Simulation summary

We ran r²SCAN on He trapped at a vacancy of Ti in TiAl3 [I4/mmm] (He next to 12 Al) (remark: not checked against measurements) and found that its E_b of interstitial He to the vacancy (no ZPE, E_b > 0 for attraction) is 2.52 eV and its vacancy trapping energy of interstitial helium with zero-point correction (positive when trapping is favorable) is 2.55 eV.
When He at a vacancy trap on the Al sublattice of Ti2AlC [No. 194] (He next to 3 Ti) is calculated with RPBE on rescaled r²SCAN geometries (remark: not checked against measurements), the E_b of interstitial He to the vacancy (no ZPE, E_b > 0 for attraction) is 1.75 eV and the trapping energy of interstitial helium at the vacancy (positive if trapping is favourable, including r2SCAN zero-point energy) is 1.76 eV.
When He at a vacancy trap on the Si sublattice of CoSi2 (cobalt disilicide) [No. 225] (He next to 7 Si and 6 Co) is calculated with r²SCAN+rVV10 on rescaled r²SCAN geometries (remark: not checked against measurements; a site further from the vacancy may bind it more), the E_b of interstitial He to the vacancy (no ZPE, E_b > 0 for attraction) is 0.00 eV and the trapping energy of interstitial helium at the vacancy (positive if trapping is favourable, including r2SCAN zero-point energy) is 0.01 eV.
When He at a vacancy trap on the Sc sublattice of ScAl [No. 221] (He next to 8 Al and 6 Sc) is calculated with PBEsol on rescaled r²SCAN geometries (remark: not checked against measurements), the E_b of interstitial He to the vacancy (no ZPE, E_b > 0 for attraction) is 1.71 eV and the trapping energy of interstitial helium at the vacancy (positive if trapping is favourable, including r2SCAN zero-point energy) is 1.74 eV.
When He at a vacancy trap on the Ta sublattice of TaN (tantalum mononitride) [No. 189] (the lowest of the inequivalent Ta sites, He next to 6 N and 2 Ta) is calculated with PBEsol on rescaled r²SCAN geometries (remark: not checked against measurements), the E_b of interstitial He to the vacancy (no ZPE, E_b > 0 for attraction) is 3.88 eV and the trapping energy of interstitial helium at the vacancy (positive if trapping is favourable, including r2SCAN zero-point energy) is 3.96 eV.
We ran r²SCAN on He at a vacancy trap on the C sublattice of TaC (tantalum monocarbide) [No. 225] (He next to 3 Ta and 3 C) (remark: not checked against measurements) and found that its E_b of interstitial He to the vacancy (no ZPE, E_b > 0 for attraction) is 2.04 eV and its vacancy trapping energy of interstitial helium with zero-point correction (positive when trapping is favorable) is 2.10 eV.